Formula & System & Method & Remark & Result \\
\hline
bare (010)-oriented β-Ga2O3 surface & C atom (in C2H5; bonded to 3 H and C) of reacted GaEt3 (split into C4H10Ga (on O) and C2H5 (on Ga)), θ = 0.73 nm⁻² & PBEsol ΔSCF on r2SCAN+rVV10 geometries & not checked against measurements; the surface is metastable, as it has a lower form; other products may be lower & C 1s CLS (zero at C attached to 3 H and C in gas-phase Et3Ga) 0.13 eV \\
Se-site-doped 2H-MoSe2 (P63/mmc) with an atomic ratio O/(Se + O) of 2.08% (6.7×10²⁰ cm⁻³) & layered bulk crystal, periodic neutral dopants, pristine r2SCAN+rVV10 cell, no SOC & TASK on r2SCAN+rVV10 geometries & not checked against measurements; other states lie between the host-like edges & computed eigenvalue gap between occupied and empty bands of the doped system on the k-mesh used 1.098 eV \\
the aqueous cleavage of the Si-O bond of Si(OH)3-OSi(OH)F2 (a cluster model of SiO2) by water (helped by H3PO4) & 3 further explicit waters, etchant at 1 mol/L, associative path & PBE0-D3(BJ)/SMD//B3LYP-D4 & this method missed its lab check & log10(k_Eyring/s⁻¹) per bond at 25 °C with 1 mol/L etchant 0.1 \\
gas-phase protolysis TaH2Cp2I + HI → TaHCp2I2 + H2 & - & PBE0-D3(BJ)//ωB97X-D3(BJ) & the same calculation in ωB97M-V missed its lab check on activation energies & activation enthalpy at 298 K relative to the separated reactants on the singlet surface 25.7 kJ/mol \\
Nb/Ru(10-10) (single adatom) & - & r2SCAN+rVV10 & this method missed its lab check on metal adatoms; the slab's magnetism may be an artefact & adatom adsorption energy, E_ads = E(slab+atom) − E(slab) − E(atom) -7.089 eV \\
bare Ge(100), with buckled dimers (p(2×2)) & reaction SiH2(NEt2)2 → SiH2(NEt2)* + NEt2* (dissociative adsorption), 1.28 nm² cell & HSE06-D3(BJ)//r2SCAN+rVV10 & r2SCAN+rVV10 missed its lab check on barriers; crowded by its periodic images & Ea (relative to the adsorbed state) 0.52 eV; TS energy vs. separated reactants -1.05 eV; reverse activation energy 0.39 eV; overall activation energy, largest rise from any state to a later one 0.52 eV \\
SiH3SiH2 adsorbed on the I-precovered (5.6 nm⁻²), Si-terminated (112) surface of tetragonal MoSi2 & slab cell with a surface area of 1.24 nm² & RPBE//rev-vdW-DF2 & the same calculation in rev-vdW-DF2 missed its lab check on clean surfaces; the surface itself rearranges; the layer rearranges into a higher form than its reference, and a lower one may exist; the search may have missed a lower arrangement of the layer & energy of formation from SiH4(g) and H2(g) 1.17 eV; weakening of adsorption relative to the clean surface (positive if weaker) 1.54 eV \\
amorphous In-Ga oxide (In:Ga = 1:5) & O atom (bonded to 3 Ga; 2.15 Å from the defect) at an O vacancy (charge +2; the missing O was bonded to 1 In and 2 Ga; nearest metals Ga at 2.4 Å, Ga at 2.6 Å, In at 2.6 Å, In at 3.0 Å and Ga at 3.1 Å) & DFT-r2SCAN & such values missed their lab check; a learned potential made the glass; includes a lasting rearrangement of the glass & ¹⁷O NMR quadrupolar coupling parameter C_Q 5.66 MHz; ηQ 0.33 \\
InAlP2 (space group P-4m2) in which Be replaces 6.25% of the In atoms (6.8×10²⁰ cm⁻³) & ordered alloy, periodic dopants in charge state q = 0, undoped lattice parameters from r2SCAN & DFT-r2SCAN & not checked against measurements & direction-averaged linear strain of the lattice at zero stress -0.490 %; lattice strain Δc/c₀ at zero stress -0.307 %; in-plane lattice strain (⊥ c) on relaxing the cell -0.581 %; linear lattice strain per unit dopant concentration -7.20 Å3; computed energy gap change attributable purely to doping-induced lattice strain -0.035 eV \\
normally bonded Si-Si pair close to the interface in SiO2-on-Si(001) model 2 & 1.9 Å into the Si from interface 1, total charge 0, reaction: Si-Si + HF → Si-F + H-Si & RPBE & one path at one site in one model; an end point may not be fully relaxed; not checked against measurements & TS energy referenced to the separated reactants, neutral site and gas-phase HF 1.87 eV; energy of the final state with respect to the neutral site plus free HF -0.15 eV \\
non-crystalline In–Ga–Zn oxide with [In]:[Ga]:[Zn] = 3:1:2 & O vacancy with one H 2.7 Å away (charge 0; as H on metal; the missing O was bonded to 1 In, 1 Ga and 2 Zn; the metals nearest to the vacant site are Ga at 1.7 Å, In at 2.0 Å, Zn at 2.8 Å, Zn at 3.0 Å and Zn at 3.0 Å) & LAK on r2SCAN geometries & not checked against measurements; a learned potential made the glass; it may ionize in a larger cell; this form is never the stable one in HSE06 & standard deviation of the full EPR spectrum due to In, Ga and H hyperfine splittings 88.0 mT; standard deviation of the full EPR spectrum due to In, Ga and H hyperfine splittings excluding the largest-contributing nucleus 45.5 mT; PR_spin (fraction of cell, ≈170 atoms) 0.043 \\
La2Si2O7 in the amorphous state & reaction La-O + NH3 → La-NH2 + H-O of one molecule with one La-O bond, for cleavage of one typical La–O bond of length 2.64 Å, La center bound to 8 O, departing O bound to 1 Si and 3 La, angles at O of 94°, 98° and 113° to the bond & PBE0-D3(BJ) on r2SCAN+rVV10 geometries & a learned potential made the glass; the attacked bond doesn't fully break; a higher saddle may lie on the way & computed Eg (Γ point, TS) 6.29 eV \\